First-principles data

| formula | symmetry | system | method | remark | result |
|---|---|---|---|---|---|
| Cu2CdSnTe4 | I-42m, #121 | Cd_Cu–Cu_Cd double antisite, charge: 0 | r2SCAN+rVV10 | - | energy to exchange two nearby atoms 0.18 eV |
| (101)-oriented CaPtAs surface | I41md, #109 | top layer half a plane of Ca, then Ca, Ca and Pt | r²SCAN | - | work function 2.83 eV |
| PdVS2 | P-6m2 | (10-11) surface, ending in S over Pd | r²SCAN | - | work function 5.31 eV |
| Cs2Sn(NH2)6 | P-3 | - | HSE06 | - | calculated layer band gap 3.68 eV |
| CaAl2O(BO3)2 | R-3c | Si on B's site, in the growth that favours it most | r2SCAN with HSE06 band edges | - | formation energy with Fermi level in mid gap 2.17 eV |
| CaB2C2 | I4/mcm | - | r²SCAN | - | volume 10.6 Å³ per atom |
| MgZnS2 | P-4m2, #115 | S_i, in the growth environment that most promotes this defect | r2SCAN with HSE06 band edges | - | formation energy with Fermi level in mid gap 1.35 eV |
| (001)-oriented Ba3CaIr2O9 surface | C2/c, #15 | top layer Ca, then BaO3 | r²SCAN | - | work function 0.94 eV |
| Al0.75Hf0.25B2 | P6/mmm, #191 | randomly mixed alloy | r²SCAN | - | mean nearest neighbour distances (Al–B) 2.42 Å; mean nearest neighbour distances (Hf–B) 2.47 Å |
| (001)-oriented La2Y3Pd2 surface | C2/m, #12 | top layer half a plane of Y, then La | r²SCAN | - | work function 2.99 eV |
| (010)-oriented NiWO4 surface | P2/c, #13 | top layer 2 O, then Ni | r2SCAN+U | - | outer atoms move out from slab middle (O) 0.01 Å |
| CaH2P2O7 | C2/c, #15 | Li_Ca | r2SCAN with HSE06 band edges | further charges may be stable | transition level above valence band (0/-1) 2.54 eV; transition level below conduction band (0/-1) 5.16 eV |